1. InGaZnO₄ glass, reaction Ga-O + HF → Ga-F + H-O of one molecule with one Ga-O bond, at one 1.84 Å bond picked as typical, with the attacked Ga bonded to 4 O, and the leaving O to 2 Ga and 2 In at angles of 104°, 121° and 135° to the bond, in the product: r2SCAN+rVV10 (remark: a learned potential made the glass; other bonds change too; the molecule falls apart with no barrier; the attacked bond doesn't fully break) distance from the attacked Ga to the leaving O 1.89 Å, distance from the attacked Ga to the molecule's F 2.09 Å, distance from the molecule's F to the transferred H 3.28 Å, distance from the leaving O to the transferred H 0.97 Å
2. amorphous Ga2O3, reaction Ga-O + H2O → Ga-OH + H-O of one molecule with one Ga-O bond, at one 1.82 Å bond picked as typical, with the attacked Ga bonded to 4 O, and the leaving O to 3 Ga at angles of 119° and 133° to the bond, with the molecule beside it, before it reacts: r2SCAN+rVV10 (remark: a learned potential made the glass; other bonds change too) distance from the attacked Ga to the leaving O 1.83 Å, distance from the attacked Ga to the molecule's O 2.33 Å, distance from the molecule's O to the transferred H 1.00 Å, distance from the leaving O to the transferred H 2.57 Å